With DFT (r2SCAN), we obtain for lanthanum iron copper nitride (La2FeCuN) in P4/mmm, No. 123 a states at the Fermi level per eV per atom of its element (La 5d) of 0.89, a states at the Fermi level per eV per atom of its element (La 4f) of 0.12, a states at the Fermi level per eV per atom of its element (Fe 3d) of 0.43, a states at the Fermi level per eV per atom of its element (Cu 3d) of 0.12 and a states at the Fermi level per eV per atom of its element (N 2p) of 0.054.
With DFT (r2SCAN), we obtain for Sc2ZrCo in Imm2 a mean Bader charge (Sc) of 1.21 e, a mean Bader charge (Zr) of -0.24 e and a mean Bader charge (Co) of -2.18 e.
Calculations on Zn4KAsP2 in R-3m, No. 166 with r2SCAN shifted to the HSE06 gap yield a calculated onset above band gap of 0.28 eV, an onset of direct absorption at 10 per μm of 2.30 eV, a direct absorption at 589 nm of 2.2 per μm and an efficiency of an ideal solar cell 0.5 μm thick by direct absorption of 22.5 %.
With DFT (r2SCAN), we obtain for gallium aluminum oxide (GaAlO3) in Pna2_1, No. 33 a mean Bader basin volume (Ga) of 7.5 Å³, a mean Bader basin volume (Al) of 3.3 Å³ and a mean Bader basin volume (O) of 12.3 Å³.